| Compound | Symmetry | System | Functional | Remark | Transverse orbital magnetoresistance Δρ/ρ at Bλ = 100 T nm (averaged over three axes) [%] | Transverse orbital magnetoresistance Δρ/ρ at Bλ = 1000 T nm (averaged over three axes) [%] | Orbital contribution to the longitudinal magnetoresistance at Bλ = 100 T nm, averaged over x, y and z [%] | Orbital contribution to the longitudinal magnetoresistance at Bλ = 1000 T nm, averaged over x, y and z [%] |
|---|---|---|---|---|---|---|---|---|
| HfP2 (hafnium diphosphide) | Pnma, orthorhombic | r2SCAN structure, axes b < a < c | PBEsol + Boltzmann transport with a constant mean free path | not checked against measurements | 2.7 | 100 | 1.1 | 24 |
| Hg3NbF6 | P-31m | r2SCAN structure | r2SCAN+SOC + Boltzmann transport with a constant mean free path | not checked against measurements; without dispersion, so weakly bound layers or chains may lie too far apart | 0.79 | 25 | 0.11 | 3.6 |